When Cu3Ir (I4/mmm) is calculated with DFT (PBEsol), the lowest optical phonon frequency at Γ (imaginary shown as negative) is 144.6 cm-1, the phonon contribution to the basal-plane electrical resistivity at 300 K is 14.65 uOhm cm, the phonon-limited resistivity along the c axis at 300 K is 30.04 uOhm cm, the electron-phonon coupling constant λ is 0.181 and the electronic MFP λ_e (T = 300 K) is 7.976 nm. When TiIrRhCd intermetallic (F-43m, #216) is calculated with DFT (PBEsol), the lowest optical phonon frequency at Γ (imaginary shown as negative) is 162.7 cm-1. When Ba6SSe3Te2 (C2/m) is calculated with PET-OMAD-S (machine-learned potential), the lowest optical phonon frequency at Γ (imaginary shown as negative) is 37.33 cm-1, the mean phonon thermal conductivity κ_ph at a temperature of 300 K is 2.155 W/(m·K) and the isotropic average of the lattice thermal conductivity tensor at 300 K in the absence of isotopic disorder is 2.166 W/(m·K). We ran DFT (r2SCAN) on Mg2TeO5 (Cmcm, #63) (remark: doubtful: two programs disagree under PBEsol) and found that its lowest optical phonon frequency at Γ (imaginary shown as negative) is 95.89 cm-1.